According to PET-OMat-S (machine-learned potential), a neutral Ge-on-Si antisite in GeSiO4 (space group Cmmm) (48-atom cell, from the pure elements) has a formation enthalpy of 3.02 eV.

At the PET-OMAD-S (machine-learned potential) level, neutral antisite Se on the W sublattice (site 2 of 2) in hexagonal TaW3Se8 (space group P-6m2, hexagonal) (36-atom cell, from the pure elements) (remark: doubtful: it includes the strain energy of another functional's geometry) shows a formation enthalpy of 4.07 eV.

At the RPBE level, neutral antisite Ge on the Te sublattice in a sheet of gallium germanium telluride (GaGeTe) (24-atom cell, from the pure elements) (remark: doubtful: it includes the strain energy of another functional's geometry) shows a formation enthalpy of 1.75 eV.

At the PBE level, a neutral missing S atom in trigonal Hf2SSe2Te (space group P3m1, trigonal) (24-atom cell, from the pure elements) (remark: doubtful: it includes the strain energy of another functional's geometry) shows a formation enthalpy of 4.14 eV.

According to r²SCAN, a neutral missing Cu atom (6-fold site) in tetragonal Ba2YCu3O8 (space group P4/mmm, tetragonal) (28-atom cell, from the pure elements) has a formation enthalpy of 5.10 eV.

At the MACE-MPA-0 (machine-learned potential) level, a neutral missing Cl atom in fluorite-type strontium dichloride (space group Fm-3m, cubic) (24-atom cell, Sr-rich) shows a formation enthalpy of -0.74 eV.

According to rev-vdW-DF2, a neutral missing Mo atom (next to 1 S, 2 Se and 3 Te) in monoclinic Mo4S3Se2Te3 (space group Cm, monoclinic) (24-atom cell, from the pure elements) has a formation enthalpy of 3.54 eV.

According to PBEsol, a neutral missing Cl atom in cubic Rb2SbCl6 (space group Fm-3m, cubic) (36-atom cell, from the pure elements) has a formation enthalpy of 0.97 eV.

According to PBE, a neutral missing N atom in gamma-trisilicon tetranitride (space group Fd-3m, cubic) (28-atom cell, N-rich) has a formation enthalpy of 4.87 eV.

At the SevenNet-0+D3(BJ) (machine-learned potential) level, a neutral missing O atom (site 4 of 5) in monoclinic K2TaNbO6 (space group Pm, monoclinic) (30-atom cell, from the pure elements) shows a formation enthalpy of 5.02 eV.

At the PBEsol level, neutral antisite Co on the Sb sublattice in half-Heusler ZrCoSb (24-atom cell, from the pure elements) shows a formation enthalpy of 4.56 eV.

At the r²SCAN level, a neutral Al vacancy in Cu3Al (space group Pmmm) (32-atom cell, Al-rich) shows a formation enthalpy of 1.66 eV.